Computed values

Compound, Space group, Functional, Heat of formation [eV/atom]
FOSc, Pmmn, r2SCAN+rVV10, -4.07